Calculated properties

YbAs$_{2}$O$_{6}$ [P$\bar{3}$1m] by r2SCAN → ΔH$_{f}$ -1.91 eV per atom